We ran hybrid DFT (HSE06) on antifluorite magnesium silicide (uniaxial [001] strain of -3.6%, laterally clamped) and found that its mean nearest-neighbour distance is 2.708 angstrom, its shortest Si–neighbor distance in the first coordination shell is 2.708 angstrom and its longest Si–X distance (X = first-shell neighbor) is 2.708 angstrom.

We ran WC on NbTaW2Si2 in Fmm2 (lattice fixed to that of HfTaW2Si2) and found that its average DOS within approximately ±0.2 eV of the Fermi level is 0.789 states/eV per atom.

We ran TM on AlHfTaO6 in P42nm and found that its harmonic mean of the directional hole effective masses is 1.911 m₀.

We ran DFT (LDA) on Ni3CuSn2 in P6/mmm and found that its average DOS within approximately ±0.2 eV of the Fermi level is 0.518 states/eV per atom.